Simulation summary

Task: estimate the r2SCAN+rVV10//rev-vdW-DF2 result for the reaction Hf(MeCp)2* → Hf(cyclo[C(CH2)CHCHCHCH])(MeCp)* + H* on Si-terminated HfSi(210) (axes b < c < a) (remark: this method puts whole depositions too far uphill; an adsorbate's ring lies on the surface, and has nearly left its metal).
Answer: reaction energy (each species adsorbed separately) -0.17 eV

Q: What does rev-vdW-DF2 give for the reaction Hf(NH)I* → HfI* + NH* on Hf/N-terminated HfN(100) (remark: this method puts whole depositions too far uphill)?
A: The reaction energy (each species adsorbed separately) is 2.39 eV.

Task: estimate the r2SCAN+rVV10//rev-vdW-DF2 result for the reaction SiH3Cl* → SiH2Cl* + H* on Ni-terminated δ-Ni2Si(100) (axes b < a < c) precovered with 5.7 Cl per nm² (1.05 nm² cell) (remark: not checked against measurements; the layer rearranges into a higher form than its reference, and a lower one may exist).
Answer: reaction energy (each species adsorbed separately) -0.26 eV

Task: estimate the rev-vdW-DF2 result for the reaction CH3CHCH2* → CH3CHCH* + H* on Si-terminated Mo5Si3(110) (remark: not checked against measurements).
Answer: reaction energy (each species adsorbed separately) 0.09 eV

Task: estimate the r2SCAN+rVV10//rev-vdW-DF2 result for dissociation of adsorbed cyclo[C(CHC)CH(O)CHCHCH] into cyclo[C(CHC)CH(O)CHCCH]* and H* on Rh(100) (remark: not checked against measurements).
Answer: reaction energy (each species adsorbed separately) 0.48 eV

Q: What does r2SCAN+rVV10//rev-vdW-DF2 give for dissociation of adsorbed SiH2Cl2 into SiHCl2* and H* on the Co/Si-terminated (100) surface of CoSi at a Cp precoverage of 1.9 nm⁻² (surface cell area 1.56 nm²) (remark: not checked against measurements; the slab's lower magnetic state isn't used)?
A: The reaction energy (each species adsorbed separately) is -0.08 eV.

Q: What does r2SCAN+rVV10//rev-vdW-DF2 give for AlH(acac)(a) → AlH(a) + acac(a) on platinum(111) (acac: acetylacetonate) (remark: this method puts whole depositions too far uphill; a pose with a barely broken bond is lower)?
A: The reaction energy (each species adsorbed separately) is 1.11 eV.

Q: What does r2SCAN+rVV10 give for the reaction O-H* + O-La(OH)2* → (O)2La(OH)* + H2O (condensation; following O-H* + LaCp3 → O-La(C5H5)2* + CpH and then O-La(C5H5)2* + H2O → O-La(C5H5)(OH)* + CpH and then O-La(C5H5)(OH)* + H2O → O-La(OH)2* + CpH; the grafted La is bonded to one O and two OH of the surface) on hydroxylated α-phase Al2O3(0001) at 15.3 bridging OH per nm² (1.37 nm² supercell) (remark: not checked against measurements)?
A: The reaction energy (to the separated products) is 1.55 eV, the reaction energy (to the separated products, at the best site found) is 1.31 eV, the reaction energy (to the adsorbed products, before desorption) is 0.47 eV and the desorption energy of the gaseous product is 1.08 eV.

Q: What does HSE06-D3(BJ)//r2SCAN+rVV10 with a CCSD(T) cluster correction give for the reaction O-GeI3* + H → O-GeI2* + HI (ligand's removal by a hydrogen atom; following O-H* + GeI4 → O-GeI3* + HI; the grafted Ge is bonded to one O of the surface) on hydroxylated α-cristobalite SiO2(101) (single silanols, 4.9 OH/nm²) (1.63 nm² supercell) (remark: not checked against measurements)?
A: The reaction energy (from the separated reactants to the separated products) is -0.50 eV, the reaction energy (from the separated reactants to the adsorbed products, before desorption) is -0.91 eV and the desorption energy of the gaseous product is 0.41 eV.

Task: estimate the HSE06-D3(BJ)//r2SCAN+rVV10 result for the reaction O-H* + SiH2Cl2 → O-SiH2Cl* + HCl (first ligand exchange) on hydroxylated anatase TiO2(001) surface with a terminal OH density of 4.7 nm⁻² (1.28 nm² surface cell) (remark: not checked against measurements; other bonds change too).
Answer: reaction energy (from the separated reactants to the separated products) 0.05 eV

Task: estimate the RPBE//rev-vdW-DF2 result for the reaction CH4* → CH3* + H* on Si/Ti-terminated Ti5Si3(0001) (remark: not checked against measurements; the program warned about an electronic state).
Answer: reaction energy (each species adsorbed separately) -1.42 eV

Task: estimate the ωB97M-V//r2SCAN+rVV10 result for the ligand transfer F* + AlCl(CH3)2 → Cl* + AlF(CH3)2, which hands Cl to a top Ga atom (originally bonded to 5 F; already with 2 Cl in place of as many F) on five-coordinate site of GaF3(01-12) (2.01 nm² surface cell) (remark: not checked against measurements; other bonds change too; the ligand ends on another atom).
Answer: reaction energy (from the separated reactants to the separated products) -0.59 eV